Calculations on As-site-doped InAs (F-43m) with 6.6×10²⁰ Ge atoms per cm³ (3.7% of that sublattice) (neutral dopants in a periodic supercell, lattice constants fixed at the undoped r2SCAN+rVV10 values, without SOC) with TASK on r²SCAN geometries (remark: not checked against measurements) yield a band velocity at EF normalised to the undoped value after correction for band folding by the dopant array of 1, a Bloch spectral weight of the unfolded band at the Fermi level EF of 83 %, a fraction of the band's weight on germanium at the Fermi surface of 11 % and a contribution of the replaced host atom to the band at the Fermi surface before doping of 2.8 %. Calculations on In2O3 (Ia-3) with Cl on 2.08% of the O sites (9.5×10²⁰ cm⁻³) (periodic array of neutral dopants, at the undoped r2SCAN lattice, no spin-orbit coupling) with r2SCAN (remark: not checked against measurements) yield a band velocity at EF normalised to the undoped value after correction for band folding by the dopant array of 0.99, a Bloch spectral weight of the unfolded band at the Fermi level EF of 98 %, a fraction of the band's weight on chlorine at the Fermi surface of 0.9 % and a contribution of the replaced host atom to the band at the Fermi surface before doping of 0.9 %. Calculations on 7.6×10²⁰ cm⁻³ Sb-doped SiC (polytype 3C, F-43m, Si-site dopant fraction 1.56%) (neutral dopants in a periodic supercell, undoped r2SCAN lattice parameters, without SOC) with LAK on r²SCAN geometries (remark: not checked against measurements) yield a band velocity at EF normalised to the undoped value after correction for band folding by the dopant array of 1, a Bloch spectral weight of the unfolded band at the Fermi level EF of 99 %, a fraction of the band's weight on antimony at the Fermi surface of 4.9 % and a contribution of the replaced host atom to the band at the Fermi surface before doping of 1.2 %. Calculations on As-site-doped GaAs (F-43m) with 6.9×10²⁰ Ge atoms per cm³ (3.12% of that sublattice) (neutral dopants in a periodic supercell, undoped r2SCAN lattice parameters, without SOC) with HSE06 on r²SCAN geometries (remark: not checked against measurements) yield a band velocity at EF normalised to the undoped value after correction for band folding by the dopant array of 1.02, a Bloch spectral weight of the unfolded band at the Fermi level EF of 88 %, a fraction of the band's weight on germanium at the Fermi surface of 7.2 % and a contribution of the replaced host atom to the band at the Fermi surface before doping of 2.3 %. Calculations on As-site-doped GaAs (F-43m) with 3.4×10²⁰ S atoms per cm³ (1.56% of that sublattice) (neutral dopants in a periodic supercell, undoped r2SCAN lattice parameters, without SOC) with r2SCAN (remark: not checked against measurements) yield a band velocity at EF normalised to the undoped value after correction for band folding by the dopant array of 0.98, a Bloch spectral weight of the unfolded band at the Fermi level EF of 98 %, a fraction of the band's weight on sulfur at the Fermi surface of 4.1 % and a contribution of the replaced host atom to the band at the Fermi surface before doping of 0.6 %. Calculations on In-site-doped InP (F-43m) with 6.1×10²⁰ Be atoms per cm³ (3.12% of that sublattice) (neutral dopants in a periodic supercell, lattice constants fixed at the undoped r2SCAN+rVV10 values, without SOC) with HSE06 on r²SCAN geometries (remark: not checked against measurements) yield a band velocity at EF normalised to the undoped value after correction for band folding by the dopant array of 0.98, a Bloch spectral weight of the unfolded band at the Fermi level EF of 98 %, a fraction of the band's weight on beryllium at the Fermi surface of 0.4 % and a contribution of the replaced host atom to the band at the Fermi surface before doping of 0.8 %. Calculations on Zr-doped InGaZnO₄ (R3m, 6.25% of In sites, 7.7×10²⁰ cm⁻³) (Ga and Zn on separate crystal planes, periodically arranged neutral dopants, cell fixed to the undoped r2SCAN one, spin-orbit interaction omitted) with LAK on r²SCAN geometries (remark: not checked against measurements) yield a band velocity at EF normalised to the undoped value after correction for band folding by the dopant array of 0.99, a Bloch spectral weight of the unfolded band at the Fermi level EF of 98 %, a fraction of the band's weight on zirconium at the Fermi surface of 0.4 % and a contribution of the replaced host atom to the band at the Fermi surface before doping of 1.8 %. With TASK on r²SCAN geometries, we obtain for SiGe (F-43m) with Sb on 3.7% of the Si sites (8.7×10²⁰ cm⁻³) (ordered alloy, periodic array of neutral dopants, at the undoped r2SCAN lattice, no spin-orbit coupling) (remark: not checked against measurements) a band velocity at EF normalised to the undoped value after correction for band folding by the dopant array of 0.99, a Bloch spectral weight of the unfolded band at the Fermi level EF of 99 %, a fraction of the band's weight on antimony at the Fermi surface of 4.9 % and a contribution of the replaced host atom to the band at the Fermi surface before doping of 1.7 %. Calculations on bulk SnO₂ (P42/mnm) in which Cl substitutes for 3.12 mol% of the O (dopant density 1.7×10²¹ cm⁻³) (non-SOC calculation, ordered array of charge-neutral dopants, local symmetry C2v, undoped lattice constants from r2SCAN) with r2SCAN (remark: not checked against measurements; another form is close in energy, and other methods may prefer it) yield a band velocity at EF normalised to the undoped value after correction for band folding by the dopant array of 0.97, a Bloch spectral weight of the unfolded band at the Fermi level EF of 96 %, a fraction of the band's weight on chlorine at the Fermi surface of 1.9 % and a contribution of the replaced host atom to the band at the Fermi surface before doping of 1.5 %. Calculations on 7.6×10²⁰ cm⁻³ In-doped SiC (polytype 3C, F-43m, C-site dopant fraction 1.56%) (neutral dopants in a periodic supercell, undoped r2SCAN lattice parameters, without SOC) with LAK on r²SCAN geometries (remark: not checked against measurements) yield a band velocity relative to the undoped band's (corrected for the array's band folding, valence band, at the level that one hole per dopant would reach) of 0.86, a Bloch spectral weight retained by the unfolded valence band at the level corresponding to one hole per dopant of 82 %, a share of the band on In (valence band, at the level that one hole per dopant would reach) of 0.6 % and a share of the band on the replaced atom before doping (valence band, at the level that one hole per dopant would reach) of 1.1 %. With r2SCAN, we obtain for Si3Ge (P-4m2) with As on 0.694% of the Si sites (2.5×10²⁰ cm⁻³) (ordered alloy, periodic array of neutral dopants, site beside 2 Si and 2 Ge, at the undoped r2SCAN lattice, site symmetry mm2, no spin-orbit coupling) (remark: not checked against measurements; another form is close in energy, and other methods may prefer it) a band velocity at EF normalised to the undoped value after correction for band folding by the dopant array of 1, a Bloch spectral weight of the unfolded band at the Fermi level EF of 98 %, a fraction of the band's weight on arsenic at the Fermi surface of 1.2 % and a contribution of the replaced host atom to the band at the Fermi surface before doping of 0.5 %. Calculations on In-site-doped InAs (F-43m) with 6.6×10²⁰ Sn atoms per cm³ (3.7% of that sublattice) (neutral dopants in a periodic supercell, lattice constants fixed at the undoped r2SCAN+rVV10 values, without SOC) with LAK on r²SCAN geometries (remark: not checked against measurements; the band is ill-defined at some k-points) yield a band velocity at EF normalised to the undoped value after correction for band folding by the dopant array of 0.99, a Bloch spectral weight of the unfolded band at the Fermi level EF of 90 %, a fraction of the band's weight on tin at the Fermi surface of 5.0 % and a contribution of the replaced host atom to the band at the Fermi surface before doping of 2.4 %. With r2SCAN, we obtain for Ge-site-doped SiGe (F-43m) with 7.3×10²⁰ Al atoms per cm³ (3.12% of that sublattice) (ordered alloy, neutral dopants in a periodic supercell, undoped r2SCAN lattice parameters, without SOC) (remark: not checked against measurements) a band velocity at EF normalised to the undoped value after correction for band folding by the dopant array of 0.98, a Bloch spectral weight of the unfolded band at the Fermi level EF of 93 %, a fraction of the band's weight on aluminum at the Fermi surface of 2.7 % and a contribution of the replaced host atom to the band at the Fermi surface before doping of 1.9 %. Calculations on β-Ga₂O₃ (C2/m) with 8.33% La occupancy of the Ga sublattice (N_La = 3.2×10²¹ cm⁻³) (charge-neutral periodic doping, site bonded to 6 oxygen atoms, cell fixed to the undoped r2SCAN lattice, no spin-orbit interaction) with HSE06 on r²SCAN geometries (remark: not checked against measurements) yield a conduction band velocity renormalization v/v_undoped at the nominal Fermi level for one electron per dopant (corrected for Brillouin-zone folding) of 1, a spectral weight retained by the unfolded CB at the energy that one electron per dopant would fill it to of 81 %, a La-projected weight of the conduction band at the EF expected for one electron per dopant of 1.6 % and a pre-doping CB weight on the replaced atom at EF for 1 e⁻ per dopant of 4.1 %. Calculations on 3C-SiC (F-43m) with Ga on 0.926% of the Si sites (4.5×10²⁰ cm⁻³) (periodic array of neutral dopants, at the undoped r2SCAN lattice, no spin-orbit coupling) with r2SCAN (remark: not checked against measurements) yield a band velocity at EF normalised to the undoped value after correction for band folding by the dopant array of 0.91, a Bloch spectral weight of the unfolded band at the Fermi level EF of 71 %, a fraction of the band's weight on gallium at the Fermi surface of 3.8 % and a contribution of the replaced host atom to the band at the Fermi surface before doping of 0.3 %. With TASK on r²SCAN geometries, we obtain for Ge (Fd-3m) with C on 1.85% of the Ge sites (8.1×10²⁰ cm⁻³) (periodic array of neutral dopants, at the undoped r2SCAN lattice, no spin-orbit coupling, conduction band edge taken at L) (remark: not checked against measurements; the doped cell is a semimetal) a conduction band velocity renormalization v/v_undoped at the nominal Fermi level for one electron per dopant (corrected for Brillouin-zone folding) of 0.90, a spectral weight retained by the unfolded CB at the energy that one electron per dopant would fill it to of 72 %, a C-projected weight of the conduction band at the EF expected for one electron per dopant of 5.4 % and a pre-doping CB weight on the replaced atom at EF for 1 e⁻ per dopant of 1.9 %. Calculations on In-site-doped InAs (F-43m) with 2.8×10²⁰ Sn atoms per cm³ (1.56% of that sublattice) (neutral dopants in a periodic supercell, lattice constants fixed at the undoped r2SCAN+rVV10 values, without SOC) with LAK on r²SCAN geometries (remark: not checked against measurements) yield a band velocity at EF normalised to the undoped value after correction for band folding by the dopant array of 0.94, a Bloch spectral weight of the unfolded band at the Fermi level EF of 89 %, a fraction of the band's weight on tin at the Fermi surface of 7.5 % and a contribution of the replaced host atom to the band at the Fermi surface before doping of 0.9 %. Calculations on C-doped Si₃Ge (P-4m2, 0.694% of Si sites substituted, 2.5×10²⁰ cm⁻³) (ordered alloy, periodic array of neutral dopants, site beside 4 Si, at the undoped r2SCAN lattice, site symmetry -42m, no spin-orbit coupling) with LAK on r²SCAN geometries (remark: not checked against measurements; another form is close in energy, and other methods may prefer it) yield a conduction band velocity renormalization v/v_undoped at the nominal Fermi level for one electron per dopant (corrected for Brillouin-zone folding) of 1.01, a spectral weight retained by the unfolded CB at the energy that one electron per dopant would fill it to of 99 %, a C-projected weight of the conduction band at the EF expected for one electron per dopant of 0.0 % and a pre-doping CB weight on the replaced atom at EF for 1 e⁻ per dopant of 0.3 %. With TASK on r²SCAN geometries, we obtain for 4H-SiC (P63mc) doped with indium to 1.0×10²¹ cm⁻³ (2.08% of the carbon sites) (uncharged dopants in a regular array, each on a hexagonal site next to 4 silicon atoms, r2SCAN lattice as before doping, 3m symmetry at the dopant, SOC ignored) (remark: not checked against measurements; another form is close in energy, and other methods may prefer it) a band velocity relative to the undoped band's (corrected for the array's band folding, valence band, at the level that one hole per dopant would reach) of 0.82, a Bloch spectral weight retained by the unfolded valence band at the level corresponding to one hole per dopant of 78 %, a share of the band on In (valence band, at the level that one hole per dopant would reach) of 0.7 % and a share of the band on the replaced atom before doping (valence band, at the level that one hole per dopant would reach) of 1.6 %. With TASK on r²SCAN+rVV10 geometries, we obtain for 2H-WS₂ (P63/mmc) substitutionally doped with nitrogen to 7.7×10²⁰ cm⁻³ (2.08% of the sulfur sites) (ordered uncharged dopants in a bulk layered crystal, r2SCAN+rVV10-optimized lattice of the undoped material, spin-orbit effects ignored) (remark: not checked against measurements; the mass is rough, as the band is strongly mixed) a band velocity at EF normalised to the undoped value after correction for band folding by the dopant array of 0.91. Calculations on As-doped Si₃Ge (P-4m2, 6.25% of Ge sites substituted, 7.5×10²⁰ cm⁻³) (ordered alloy, neutral dopants in a periodic supercell, undoped r2SCAN lattice parameters, without SOC) with r2SCAN (remark: not checked against measurements) yield a band velocity at EF normalised to the undoped value after correction for band folding by the dopant array of 0.99, a Bloch spectral weight of the unfolded band at the Fermi level EF of 94 %, a fraction of the band's weight on arsenic at the Fermi surface of 4.4 % and a contribution of the replaced host atom to the band at the Fermi surface before doping of 1.7 %. With TASK on r²SCAN geometries, we obtain for P-site-doped InP (F-43m) with 7.3×10²⁰ C atoms per cm³ (3.7% of that sublattice) (neutral dopants in a periodic supercell, lattice constants fixed at the undoped r2SCAN+rVV10 values, without SOC) (remark: not checked against measurements) a band velocity at EF normalised to the undoped value after correction for band folding by the dopant array of 0.97, a Bloch spectral weight of the unfolded band at the Fermi level EF of 98 %, a fraction of the band's weight on carbon at the Fermi surface of 3.5 % and a contribution of the replaced host atom to the band at the Fermi surface before doping of 2.8 %. Calculations on 4H-SiC (P63mc) with Sn on 0.781% of the Si sites (3.8×10²⁰ cm⁻³) (periodic array of neutral dopants, site beside 4 C (hexagonal), at the undoped r2SCAN lattice, site symmetry 3m, no spin-orbit coupling) with TASK on r²SCAN geometries (remark: not checked against measurements; another form is close in energy, and other methods may prefer it) yield a conduction band velocity renormalization v/v_undoped at the nominal Fermi level for one electron per dopant (corrected for Brillouin-zone folding) of 0.99, a spectral weight retained by the unfolded CB at the energy that one electron per dopant would fill it to of 99 %, a Sn-projected weight of the conduction band at the EF expected for one electron per dopant of 0.6 % and a pre-doping CB weight on the replaced atom at EF for 1 e⁻ per dopant of 0.6 %. With TASK on r²SCAN geometries, we obtain for Sb-substituted Si (Fd-3m, dopant site fraction 3.12%, dopant density 1.5×10²¹ cm⁻³) (neutral dopants in a periodic supercell, undoped r2SCAN lattice parameters, without SOC) (remark: not checked against measurements) a band velocity at EF normalised to the undoped value after correction for band folding by the dopant array of 1.01, a Bloch spectral weight of the unfolded band at the Fermi level EF of 97 %, a fraction of the band's weight on antimony at the Fermi surface of 8.2 % and a contribution of the replaced host atom to the band at the Fermi surface before doping of 3.1 %.